Calculated properties

With PET-OMAD-S (machine-learned potential), we obtain for the (001) face of TiTa2Ge6 in C222 (film 13.5 angstroms in thickness) a specific surface energy of 1.83 J m-2.
With r2SCAN meta-GGA, we obtain for the (110) surface of ScCo in Pm-3m (13.0 Å film) a specific surface energy of 1.83 J m-2.
With HSE06 hybrid DFT, we obtain for the (110) face of NbRhSb in F-43m (film 10.9 angstroms in thickness) (remark: doubtful: it includes the strain energy of another functional's geometry) a specific surface energy of 1.10 J m-2.
Calculations on the (010) face of InAlPAs in Cm (film 4.1 angstroms in thickness) with HSE06 hybrid DFT yield a specific surface energy of 0.57 J m-2.
With MACE-MPA-0+D3(BJ) (machine-learned potential), we obtain for the (110) face of Sr3Al2Ge4 in C2/m (film 7.9 angstroms in thickness) a specific surface energy of 0.89 J m-2.
With DFT (PBEsol), we obtain for the (100) face of MgPt2Ni in I4/mmm (film 3.9 angstroms in thickness) a specific surface energy of 1.71 J m-2.
Calculations on the (10-11) face of VSn in P6/mmm (film 7.6 angstroms in thickness) with HSE06 hybrid DFT (remark: doubtful: it includes the strain energy of another functional's geometry) yield a specific surface energy of 1.85 J m-2.
With HSE06 hybrid DFT, we obtain for the (010) face of CaLa2ZrO6 in P2_1/c (film 6.0 angstroms in thickness) a specific surface energy of 1.00 J m-2.
With DFT-LDA, we obtain for the (101) face of Ti3Sb in I4/mcm (film 11.6 angstroms in thickness) (remark: doubtful: it includes the strain energy of another functional's geometry) a specific surface energy of 1.83 J m-2.
With r²SCAN+D3(BJ)-ATM, we obtain for the (100) face of K3OBr in P4/mbm (film 7.3 angstroms in thickness) a specific surface energy of 0.36 J m-2.
With DFT (PBEsol), we obtain for the (010) face of Pb4SnSSe4 in C2/m (film 6.4 angstroms in thickness) a specific surface energy of 0.56 J m-2.
Calculations on the (10-10) surface of Sr5Mg in P-62m (18.2 Å film) with PET-OMat-S (machine-learned potential) yield a specific surface energy of 0.31 J m-2.
Calculations on the (001) surface of Ti2Sn in I4/mmm (13.5 Å film) with HSE06 hybrid DFT (remark: doubtful: it includes the strain energy of another functional's geometry) yield a specific surface energy of 2.74 J m-2.
Calculations on the (100) surface of Zr3CoBi in P21/m (13.5 Å film) with AM05 (remark: doubtful: it includes the strain energy of another functional's geometry) yield a specific surface energy of 1.22 J m-2.
With DFT (PBEsol), we obtain for the (101) face of Ti5Ga3 in I4/mcm (film 4.4 angstroms in thickness) a specific surface energy of 1.96 J m-2.
Calculations on the (110) face of Fe4Rh5Zn in P4/mmm (film 4.2 angstroms in thickness) with DFT (PBEsol) yield a specific surface energy of 2.19 J m-2.
With r²SCAN+D4, we obtain for the (010) face of Rb5H3Cl2 in C2/m (film 4.3 angstroms in thickness) (remark: doubtful: the cells may differ in a second way, such as a distortion that only some of them made, so their differences needn't come from the stated change) a specific surface energy of 0.21 J m-2.
Calculations on the (101) surface of MoSi2-type Au2Al in I4/mmm (6.2 Å film) with DFT (PBEsol) yield a specific surface energy of 1.37 J m-2.
With r²SCAN+SOC, we obtain for the (101) face of Ti3Pd4 in I4/mmm (film 9.6 angstroms in thickness) (remark: doubtful: it includes the strain energy of another functional's geometry) a specific surface energy of 2.02 J m-2.
Calculations on the (001) face of TiAs in P2_13 (film 7.5 angstroms in thickness) with MACE-MPA-0 (machine-learned potential) yield a specific surface energy of 0.52 J m-2.
Calculations on the (11-20) face of Sr2NiCuP2 in P-6m2 (film 5.9 angstroms in thickness) with HSE06 hybrid DFT (remark: doubtful: it includes the strain energy of another functional's geometry) yield a specific surface energy of 1.00 J m-2.
With r²SCAN+SOC, we obtain for the (0001) face of Ba3IrC3N3 in P6_3/m (film 8.6 angstroms in thickness) a specific surface energy of 0.61 J m-2.
With DFT (PBEsol), we obtain for the (001) face of LiCaSb in Pnma (film 12.3 angstroms in thickness) a specific surface energy of 0.79 J m-2.
With HSE06 hybrid DFT, we obtain for the (111) face of Cu3Si in Pm-3m (film 4.2 angstroms in thickness) (remark: doubtful: it includes the strain energy of another functional's geometry) a specific surface energy of 1.02 J m-2.